According to HSE06 on r2SCAN geometries, a Zn atom (bonded to 4 O; 3.80 Å from the defect) at interstitial H (charge -1; as a hydroxyl; nearest metals Zn at 2.4 Å, Zn at 2.4 Å, Ga at 2.5 Å, In at 2.9 Å and Ga at 2.9 Å) in a-InGaZnO4 at a low density of 5.53 g/cm³ (remark: such values missed their lab check; a learned potential made the glass; metals trap two of the electrons, and in HSE06 such forms are almost never as stable as charge +1; includes a lasting rearrangement of the glass; the sign means little, as η is near 1) has a ⁶⁷Zn NMR quadrupolar coupling parameter C_Q of -18.2 MHz.
According to DFT-r2SCAN, a Zn atom (neighbours O at 1.92, 1.97 and 1.99 Å; H at 1.79 Å; nearest metal Zn at 2.88 Å; 1.79 Å from the defect) at an O vacancy holding one H (charge +1; as H on metal; the missing O was bonded to 1 In and 2 Zn; nearest metals Zn at 1.9 Å, In at 2.1 Å, Zn at 2.4 Å, Zn at 3.0 Å and Zn at 3.0 Å) in amorphous 1:3:6 indium-gallium-zinc oxide (remark: such values missed their lab check; a learned potential made the glass) has a ⁶⁷Zn NMR quadrupolar coupling parameter C_Q of 21.4 MHz and a quadrupolar asymmetry parameter ηQ of 0.74.
According to LAK on r2SCAN geometries, a Zn atom (bonded to 6 O; 3.35 Å from the defect) at an O vacancy holding one H (charge +1; as H on metal; the missing O was bonded to 1 In and 3 Zn; nearest metals Zn at 1.9 Å, Zn at 1.9 Å, Zn at 1.9 Å, In at 2.4 Å and Zn at 3.4 Å) in amorphous 1:1:4 indium-gallium-zinc oxide (remark: such values missed their lab check; a learned potential made the glass) has a ⁶⁷Zn NMR quadrupolar coupling parameter C_Q of 15.2 MHz.
According to DFT-r2SCAN, a Zn atom (bonded to 4 O; 3.97 Å from the defect) at interstitial H (charge -1; as a hydroxyl; nearest metals Zn at 2.2 Å, In at 2.5 Å, In at 2.7 Å, Ga at 3.3 Å and Ga at 3.3 Å) in amorphous 3:1:2 indium-gallium-zinc oxide (remark: such values missed their lab check; a learned potential made the glass; the structure isn't a minimum in HSE06; it may ionize in a larger cell; metals trap two of the electrons, and in HSE06 such forms are almost never as stable as charge +1; includes a lasting rearrangement of the glass) has a ⁶⁷Zn NMR quadrupolar coupling parameter C_Q of 22.8 MHz and a quadrupolar asymmetry parameter ηQ of 0.40.
At the HSE06 on r2SCAN geometries level, a Zn atom (bonded to 5 O at 1.91 to 2.25 Å) in amorphous In-Ga-Zn oxide (In:Ga:Zn = 3:1:1) (defect-free, quenched sample 4) (remark: such values missed their lab check; a learned potential made the glass; the sign means little, as η is near 1) shows a ⁶⁷Zn NMR quadrupolar coupling parameter C_Q of 18.1 MHz.
According to DFT-r2SCAN, a Zn atom (bonded to 4 O at 1.92 to 2.18 Å) in amorphous In-Zn oxide (In:Zn = 1:3) (defect-free, quenched sample 3) (remark: such values missed their lab check; a learned potential made the glass) has a ⁶⁷Zn NMR quadrupolar coupling parameter C_Q of 28.9 MHz and a quadrupolar asymmetry parameter ηQ of 0.78.
At the HSE06 on r2SCAN geometries level, a Zn atom (bonded to 4 O and 1 H; to 4 O without the defect; 1.85 Å from the defect) at interstitial H (charge -1; as H on metal; nearest metals Zn at 1.6 Å, Zn at 1.9 Å, Zn at 2.6 Å, Ga at 2.8 Å and Zn at 3.2 Å) in amorphous In-Ga-Zn oxide (In:Ga:Zn = 1:1:2) (remark: such values missed their lab check; a learned potential made the glass; usually not the lowest form at this charge) shows a ⁶⁷Zn NMR quadrupolar coupling parameter C_Q of 14.7 MHz.
According to r2SCAN with semicore states, a Zn atom (bonded to 4 O at 1.94 to 2.07 Å) in amorphous 5:1:3 indium-gallium-zinc oxide (no defects, quench #4) (remark: such values missed their lab check; a learned potential made the glass) has a ⁶⁷Zn NMR quadrupolar coupling parameter C_Q of 19.4 MHz.
According to LAK on r2SCAN geometries, a Zn atom (bonded to 4 O; 2.69 Å from the defect) (the lower in coupling of 2 such) at interstitial H (charge -1; as H on metal; nearest metals Zn at 1.6 Å, Zn at 1.7 Å, Zn at 2.7 Å, Zn at 2.7 Å and Zn at 2.8 Å) in amorphous In-Zn-O with In:Zn = 1:5 (remark: such values missed their lab check; a learned potential made the glass; usually not the lowest form at this charge) has a ⁶⁷Zn NMR quadrupolar coupling parameter C_Q of -16.1 MHz.
At the DFT-r2SCAN level, a Zn atom (with a share of the trapped electrons; neighbours O at 1.94, 2.00 and 2.16 Å; nearest metal Zn at 2.54 Å; 3.7 Å from the defect) at interstitial H (charge -1; as a hydroxyl; nearest metals Zn at 2.4 Å, Zn at 2.4 Å, Zn at 2.6 Å, Zn at 2.6 Å and Zn at 3.3 Å) in amorphous Ga-Zn oxide (Ga:Zn = 1:5) (remark: such values missed their lab check; a learned potential made the glass; it may ionize in a larger cell; metals trap two of the electrons, and in HSE06 such forms are almost never as stable as charge +1; includes a lasting rearrangement of the glass) shows a ⁶⁷Zn NMR quadrupolar coupling parameter C_Q of 18.5 MHz and a quadrupolar asymmetry parameter ηQ of 0.87.
According to HSE06 on r2SCAN geometries, a Zn atom (bonded to 4 O; 3.90 Å from the defect) at interstitial H (charge -1; as H on metal; nearest metals Zn at 1.7 Å, In at 2.0 Å, In at 2.8 Å, In at 3.0 Å and Zn at 3.1 Å) in amorphous 5:1:6 indium-gallium-zinc oxide (remark: such values missed their lab check; a learned potential made the glass; usually not the lowest form at this charge) has a ⁶⁷Zn NMR quadrupolar coupling parameter C_Q of 9.7 MHz.
At the LAK on r2SCAN geometries level, a Zn atom (bonded to 5 O; 2.98 Å from the defect) at an O vacancy holding two H (charge 0; as two H on metals; the missing O was bonded to 2 Ga and 2 Zn; nearest metals Ga at 1.9 Å, Zn at 2.3 Å, Zn at 2.7 Å, Zn at 3.0 Å and Ga at 3.0 Å) in amorphous Ga-Zn oxide (Ga:Zn = 1:1) (remark: such values missed their lab check; a learned potential made the glass) shows a ⁶⁷Zn NMR quadrupolar coupling parameter C_Q of -15.9 MHz.
According to DFT-r2SCAN, a Zn atom (neighbours O at 1.84, 1.87 and 1.91 Å; nearest metal Zn at 3.02 Å; 3.52 Å from the defect) at interstitial H (charge +1; as a hydroxyl; nearest metals Zn at 2.3 Å, Zn at 2.5 Å, In at 2.6 Å, Zn at 2.9 Å and In at 2.9 Å) in amorphous In-Zn-O with In:Zn = 1:1 (remark: such values missed their lab check; a learned potential made the glass) has a ⁶⁷Zn NMR quadrupolar coupling parameter C_Q of 51.9 MHz and a quadrupolar asymmetry parameter ηQ of 0.41.